{"formula": "Co5Li", "sg": "P4/mmm", "xc": "PET-OMat-S (machine-learned potential)", "lowest ω_opt(Γ) (< 0 if imaginary) [cm-1]": 91.01}
{"formula": "Ga3P2Sb", "sg": "I-4m2", "case": "at 6 GPa", "xc": "PET-MAD-S 1.6+D3(BJ) (machine-learned potential)", "mean κ_lat (T = 300 K) [W/(m·K)]": 26.38, "in-plane (⊥ c) lattice thermal conductivity at 300 K [W/(m·K)]": 30.34, "average lattice thermal conductivity of the isotopically pure crystal at 300 K [W/(m·K)]": 27.52}
{"formula": "Ir4PdAuZn6", "sg": "I4/mmm", "case": "+2% strain along [001], no Poisson relaxation", "xc": "HSEsol", "calculated energy gap [eV]": 0.00}
{"formula": "Ca3ZnAl3Ga2", "sg": "P-62m", "xc": "DFT-PBEsol", "compression modulus [GPa]": 56}
{"formula": "Ti3Sn2S5Se5", "sg": "P3m1", "case": "pressure: 2 GPa", "xc": "r2SCAN+D3(BJ)", "remark": "without LO-TO splitting", "ω_max(Γ) [cm-1]": 365}
{"formula": "PtPd3Mn4", "sg": "I4/mmm", "xc": "PBEsol+DMFT", "calculated energy gap [eV]": 0.00}
{"formula": "CsRbLi4BiSb", "sg": "Pmm2", "case": "pressure: 4 GPa", "xc": "vdW-DF2", "mean atomic volume [A^3/atom]": 27.8}
{"formula": "ordered Ga0.75Al0.25As0.75Sb0.25", "sg": "R3m", "case": "applied [0001]–[1-100] shear of +2.4%", "xc": "DFT-r2SCAN", "average nearest-neighbor distance ⟨d_NN⟩ [Å]": 2.473, "shortest Sb nearest-neighbour distance [Å]": 2.561, "distance from antimony to the furthest atom in its first coordination sphere [Å]": 2.666}